Calculated properties

r2SCAN with HSE06 band edges predicts that the point defect Al_Ti in TiO2-II [Pbcn] (growth conditions giving the lowest defect formation energy) has a formation energy with Fermi level in mid gap of 0.53 eV.
r2SCAN with HSE06 band edges predicts that W on La's site in β-La2WO6 [P212121] (site 4a at 0.07 0.08 0.92, in the growth that favours it most) (remark: further charges may be stable) has a formation energy with Fermi level in mid gap of -1.02 eV.
r2SCAN with HSE06 band edges predicts that the point defect F_O in monoclinic YScO2Se [P21/m] (site 2e, (x, y, z) = (0.97, 0.25, 0.1), μ limit with the lowest defect E_form) (remark: further charges may be stable) has a formation energy with Fermi level in mid gap of -0.37 eV.
r2SCAN with HSE06 band edges predicts that the point defect Mg_In in trigonal Sc2In4O9 [P-3c1] (4d site at (1/3, 2/3, 0.31), at the chemical potential limit minimizing the defect formation energy) has a formation energy with Fermi level in mid gap of 0.78 eV.
r2SCAN with HSE06 band edges predicts that a vanadium dopant on a Cu site in monoclinic Cu2GeSe3 [Cc] (4a position (0.01, 0.25, 0.5), optimal growth conditions for forming this defect) has a formation energy with Fermi level in mid gap of 1.59 eV.
r2SCAN with HSE06 band edges gives the point defect v_H in hexagonal Ca(OH)Cl [P63mc] (growth conditions giving the lowest defect formation energy) a formation energy with Fermi level in mid gap of 0.76 eV.
r2SCAN with HSE06 band edges predicts that the point defect Ti_Nb in monoclinic AlNbO4 (growth conditions giving the lowest defect formation energy) (remark: further charges may be stable) has a formation energy with Fermi level in mid gap of 0.65 eV.
r2SCAN+rVV10 with HSE06 band edges gives interstitial Hg in MgHg2Se3 [Imm2] (in the growth that favours it most) (remark: further charges may be stable) a formation energy with Fermi level in mid gap of 0.32 eV.